## Cu₄SeO (P-43m)
r²SCAN+D4 results
remark: doubtful: the cell and its end members may not have kept one structure
energy of mixing from Cu2O and Cu2Se in the Pn-3m structure: -4.201 meV/atom